Simulation summary

* Sc$_{4}$As$_{3}$Te (P6$_{3}$/mmc, No. 194): PET-OMat-S (machine-learned potential) heat of formation -1.36 eV per atom
* MgHg$_{2}$S$_{3}$ (Cm, No. 8): DFT (PBEsol) heat of formation -0.60 eV per atom
* Ni$_{5}$Co$_{2}$Cu$_{4}$ (Cm, No. 8): DFT (PBEsol) heat of formation 0.07 eV per atom
* ordered Cs$_{0.75}$Rb$_{0.25}$F$_{2}$ (Immm, No. 71): BEEF-vdW (remark: doubtful: it includes the strain energy of another functional's geometry) heat of formation -1.88 eV per atom
* CaCu$_{2}$As$_{2}$ (P4/nmm, No. 129): DFT (LDA) (remark: doubtful: it includes the strain energy of another functional's geometry) heat of formation -0.54 eV per atom
* Pt4NiAlCo4 (Cmmm): PET-OMat-S (machine-learned potential) heat of formation -0.25 eV per atom
* YIn$_{2}$GaAl$_{3}$N$_{7}$ (Cm, No. 8): vdW-DF (remark: doubtful: it includes the strain energy of another functional's geometry) heat of formation -0.92 eV per atom
* Ca5InGa2 (I4/mcm): PET-MAD-S 1.6 (machine-learned potential) heat of formation -0.48 eV per atom
* K2IrBr6 (C2/m): TM (remark: doubtful: it includes the strain energy of another functional's geometry) heat of formation -1.14 eV per atom
* Sc$_{3}$As$_{2}$Se (Immm, No. 71): PET-OMat-S (machine-learned potential) heat of formation -1.50 eV per atom
* IrPdZnSn (I-4m2): DFT (PBEsol) heat of formation -0.32 eV per atom
* SrPtO$_{3}$ (Cmcm, No. 63): DFT (r2SCAN) heat of formation -1.72 eV per atom
* Zr$_{6}$RuS (P$\bar{1}$, No. 2): PET-OMat-S (machine-learned potential) heat of formation -0.46 eV per atom
* SrAu$_{2}$Ge$_{2}$ (P4/nmm, No. 129): DFT (PBEsol) heat of formation -0.54 eV per atom
* Co2Ga3Sn (Fmm2): BEEF-vdW heat of formation -0.14 eV per atom
* Sc$_{3}$RhCu$_{2}$Al$_{3}$ (P$\bar{6}$2m, No. 189): BLYP (remark: doubtful: it includes the strain energy of another functional's geometry) heat of formation -0.64 eV per atom
* PbSn$_{5}$Te$_{6}$ (C2/m, No. 12): DFT (LDA) (remark: doubtful: it includes the strain energy of another functional's geometry) heat of formation -0.28 eV per atom
* K$_{2}$MoCl$_{4}$Br$_{2}$ (C2/m, No. 12): PET-OMat-S (machine-learned potential) heat of formation -1.47 eV per atom
* Sr$_{2}$TaNbO$_{7}$ (Amm2, No. 38): DFT (PBEsol) heat of formation -3.10 eV per atom
* Ca$_{4}$MgTe$_{3}$S$_{2}$ (Imm2, No. 44): optB88-vdW heat of formation -1.88 eV per atom
* Sc3Sn4Si (P-6): DFT (PBEsol) heat of formation -0.49 eV per atom
* antifluorite Mg2Ge (Fm-3m): DFT (PBEsol) heat of formation -0.29 eV per atom; vs experimental value: formation enthalpy -115 kJ/mol
* niobium disulphide (R$\bar{3}$m, No. 166), two-dimensional crystal, 1 ML: r²SCAN+D3(BJ) heat of formation -1.15 eV per atom
* V4W5 (I4/mmm): DFT (LDA) (remark: doubtful: it includes the strain energy of another functional's geometry) heat of formation -0.07 eV per atom